* wurtzite AlN alloyed with Sr and Ge at 8.33% and 8.33% of the cation sites, respectively, single-domain, fully relaxed Al40Sr4Ge4N48 supercell, one special quasi-random structure: r2SCAN+rVV10 (remark: not checked against measurements) second-order elastic constant C11 332 GPa, second-order elastic constant C12 127 GPa, second-order elastic constant C13 106 GPa, second-order elastic constant C33 331 GPa, second-order elastic constant C44 97 GPa
* polar orthorhombic (Pca21) HfO2 with Sc on 6.25% of the cation sites and compensating vacancies on 1.56% of the O sites, (111) film at -1% biaxial strain, one quasi-random Hf30Sc2O63 cell, single domain, axis 1 the long one and 3 along the polarization as counted from fluorite: LDA (remark: not checked against measurements) second-order elastic constant C11 436 GPa, second-order elastic constant C22 413 GPa, second-order elastic constant C33 407 GPa, second-order elastic constant C23 146 GPa, second-order elastic constant C13 146 GPa, second-order elastic constant C12 184 GPa
* wurtzite GaN doped with 16.7% In on the cation sites, (0001) film, equibiaxial strain -3%, one SQS realization (Ga40In8N48), single polarization domain: r2SCAN+rVV10 (remark: not checked against measurements) second-order elastic constant C11 376 GPa, second-order elastic constant C12 174 GPa, second-order elastic constant C13 115 GPa, second-order elastic constant C33 427 GPa, second-order elastic constant C44 79 GPa
* wurtzite ZnO alloyed with Li and Ga at 25% and 25% of the cation sites, respectively, single-domain, fully relaxed Zn24Li12Ga12O48 supercell, one special quasi-random structure: HSE06 (remark: not checked against measurements) second-order elastic constant C11 168 GPa, second-order elastic constant C12 79 GPa, second-order elastic constant C13 70 GPa, second-order elastic constant C33 173 GPa, second-order elastic constant C44 43 GPa
* wurtzite ZnO with Mg on 33.3% of the cation sites, (0001) film at +2% biaxial strain, one quasi-random Zn32Mg16O48 cell, single domain: LDA (remark: not checked against measurements) second-order elastic constant C11 207 GPa, second-order elastic constant C12 119 GPa, second-order elastic constant C13 111 GPa, second-order elastic constant C33 156 GPa, second-order elastic constant C44 48 GPa
* polar orthorhombic (Pca21) ZrO2 with Bi on 18.8% of the cation sites and compensating vacancies on 4.69% of the O sites, σ = 0, Zr26Bi6O61 SQS (one configuration), monodomain, direction 1 = longest axis, direction 3 = +P defined from the fluorite structure: HSE06 (remark: not checked against measurements; a more distorted form of the stress-free polar phase is lower) second-order elastic constant C11 239 GPa, second-order elastic constant C22 248 GPa, second-order elastic constant C33 307 GPa, second-order elastic constant C23 110 GPa, second-order elastic constant C13 72 GPa, second-order elastic constant C12 85 GPa
* wurtzite AlN alloyed with Li and Ti at 4.17% and 8.33% of the cation sites, respectively, single-domain, fully relaxed Al42Ti4Li2N48 supercell, one special quasi-random structure: r2SCAN (remark: not checked against measurements) second-order elastic constant C11 366 GPa, second-order elastic constant C12 133 GPa, second-order elastic constant C13 111 GPa, second-order elastic constant C33 326 GPa, second-order elastic constant C44 112 GPa
* polar orthorhombic (Pca21) Hf0.5Zr0.5O2 with La on 6.25% of the cation sites and compensating vacancies on 1.56% of the O sites, σ = 0, Hf15Zr15La2O63 SQS (one configuration), monodomain, direction 1 = longest axis, direction 3 = +P defined from the fluorite structure: PBEsol (remark: not checked against measurements) second-order elastic constant C11 344 GPa, second-order elastic constant C22 352 GPa, second-order elastic constant C33 352 GPa, second-order elastic constant C23 122 GPa, second-order elastic constant C13 111 GPa, second-order elastic constant C12 137 GPa
* polar orthorhombic (Pca21) ZrO2 with In on 3.12% of the cation sites and Ta on 3.12% of the cation sites, stress-free, one quasi-random Zr30InTaO64 cell, single domain, axis 1 the long one and 3 along the polarization as counted from fluorite: PBEsol (remark: not checked against measurements) second-order elastic constant C11 356 GPa, second-order elastic constant C22 372 GPa, second-order elastic constant C33 360 GPa, second-order elastic constant C23 125 GPa, second-order elastic constant C13 109 GPa, second-order elastic constant C12 142 GPa
* wurtzite GaN alloyed with Be and Sn at 25% and 25% of the cation sites, respectively, single-domain, fully relaxed Ga24Be12Sn12N48 supercell, one special quasi-random structure: PBEsol (remark: not checked against measurements) second-order elastic constant C11 292 GPa, second-order elastic constant C12 105 GPa, second-order elastic constant C13 95 GPa, second-order elastic constant C33 322 GPa, second-order elastic constant C44 83 GPa
* wurtzite AlN doped with 16.7% La on the cation sites, (0001) film, equibiaxial strain -1%, one SQS realization (Al40La8N48), single polarization domain: LDA (remark: not checked against measurements) second-order elastic constant C11 288 GPa, second-order elastic constant C12 148 GPa, second-order elastic constant C13 114 GPa, second-order elastic constant C33 315 GPa, second-order elastic constant C44 72 GPa
* germanium-doped wurtzite Al0.67Sc0.33N (18.8% of the cation sites) with 6.25% compensating cation vacancies, single-domain, fully relaxed Al20Sc16Ge9N48 supercell, one special quasi-random structure: HSE06 (remark: not checked against measurements) second-order elastic constant C11 273 GPa, second-order elastic constant C12 130 GPa, second-order elastic constant C13 110 GPa, second-order elastic constant C33 187 GPa, second-order elastic constant C44 95 GPa
* wurtzite GaN with Sr on 4.17% of the cation sites and Sn on 4.17% of the cation sites, stress-free, one quasi-random Ga44Sr2Sn2N48 cell, single domain: PBEsol (remark: not checked against measurements) second-order elastic constant C11 309 GPa, second-order elastic constant C12 122 GPa, second-order elastic constant C13 95 GPa, second-order elastic constant C33 335 GPa, second-order elastic constant C44 81 GPa
* wurtzite AlN doped with 33.3% Y on the cation sites, (0001) film, equibiaxial strain 0%, one SQS realization (Al32Y16N48), single polarization domain: r2SCAN (remark: not checked against measurements) second-order elastic constant C11 255 GPa, second-order elastic constant C12 130 GPa, second-order elastic constant C13 120 GPa, second-order elastic constant C33 227 GPa, second-order elastic constant C44 77 GPa
* wurtzite Ga0.75Sc0.25N with Al on 33.3% of the cation sites, stress-free, one quasi-random Ga20Al16Sc12N48 cell, single domain: LDA (remark: not checked against measurements) second-order elastic constant C11 313 GPa, second-order elastic constant C12 151 GPa, second-order elastic constant C13 129 GPa, second-order elastic constant C33 256 GPa, second-order elastic constant C44 87 GPa
* polar orthorhombic (Pca21) Hf0.5Zr0.5O2 with Te on 3.12% of the cation sites, stress-free, one quasi-random Zr16Hf15TeO64 cell, single domain, axis 1 the long one and 3 along the polarization as counted from fluorite: LDA (remark: not checked against measurements) second-order elastic constant C11 408 GPa, second-order elastic constant C22 397 GPa, second-order elastic constant C33 380 GPa, second-order elastic constant C23 135 GPa, second-order elastic constant C13 131 GPa, second-order elastic constant C12 168 GPa
* polar orthorhombic (Pca21) Hf0.5Zr0.5O2 with Y on 6.25% of the cation sites and compensating vacancies on 1.56% of the O sites, stress-free, one quasi-random Hf15Zr15Y2O63 cell, single domain, axis 1 the long one and 3 along the polarization as counted from fluorite: LDA (remark: not checked against measurements) second-order elastic constant C11 395 GPa, second-order elastic constant C22 390 GPa, second-order elastic constant C33 379 GPa, second-order elastic constant C23 134 GPa, second-order elastic constant C13 133 GPa, second-order elastic constant C12 166 GPa
* wurtzite AlN with As on 8.33% of the anion sites, stress-free, Al48N44As4 cell, single domain: PBEsol (remark: not checked against measurements) second-order elastic constant C11 332 GPa, second-order elastic constant C12 128 GPa, second-order elastic constant C13 92 GPa, second-order elastic constant C33 340 GPa, second-order elastic constant C44 96 GPa
* wurtzite Ga0.75Sc0.25N with In on 4.17% of the cation sites, stress-free, one quasi-random Ga34Sc12In2N48 cell, single domain: LDA (remark: not checked against measurements) second-order elastic constant C11 297 GPa, second-order elastic constant C12 144 GPa, second-order elastic constant C13 124 GPa, second-order elastic constant C33 264 GPa, second-order elastic constant C44 77 GPa
* polar orthorhombic (Pca21) HfO2 with Si on 6.25% of the cation sites, with the dopants filling adjacent cation planes in turn, normal to the polar phase's c axis, stress-free, Hf30Si2O64 cell, single domain, axis 1 the long one and 3 along the polarization as counted from fluorite: HSE06 (remark: not checked against measurements) second-order elastic constant C11 278 GPa, second-order elastic constant C22 384 GPa, second-order elastic constant C33 387 GPa, second-order elastic constant C23 123 GPa, second-order elastic constant C13 74 GPa, second-order elastic constant C12 110 GPa
* wurtzite GaN alloyed with Mg and Ta at 8.33% and 4.17% of the cation sites, respectively, single-domain, fully relaxed Ga42Mg4Ta2N48 supercell, one special quasi-random structure: r2SCAN+rVV10 (remark: not checked against measurements) second-order elastic constant C11 335 GPa, second-order elastic constant C12 132 GPa, second-order elastic constant C13 102 GPa, second-order elastic constant C33 355 GPa, second-order elastic constant C44 89 GPa
* polar orthorhombic (Pca21) ZrO2 with Se on 1.56% of the anion sites, zero stress, Zr32O63Se supercell, single domain, axis 1 ∥ long axis, axis 3 ∥ P (fluorite reference): HSE06 (remark: not checked against measurements) second-order elastic constant C11 336 GPa, second-order elastic constant C22 380 GPa, second-order elastic constant C33 372 GPa, second-order elastic constant C23 124 GPa, second-order elastic constant C13 92 GPa, second-order elastic constant C12 131 GPa
* wurtzite AlN alloyed with Zn and Hf at 8.33% and 8.33% of the cation sites, respectively, (0001) film, equibiaxial strain -2%, one SQS realization (Al40Zn4Hf4N48), single polarization domain: r2SCAN+rVV10 (remark: not checked against measurements) second-order elastic constant C11 393 GPa, second-order elastic constant C12 170 GPa, second-order elastic constant C13 122 GPa, second-order elastic constant C33 376 GPa, second-order elastic constant C44 96 GPa
* wurtzite GaN with Zn on 4.17% of the cation sites and Ti on 4.17% of the cation sites, stress-free, one quasi-random Ga44Zn2Ti2N48 cell, single domain: r2SCAN+rVV10 (remark: not checked against measurements) second-order elastic constant C11 351 GPa, second-order elastic constant C12 138 GPa, second-order elastic constant C13 103 GPa, second-order elastic constant C33 383 GPa, second-order elastic constant C44 92 GPa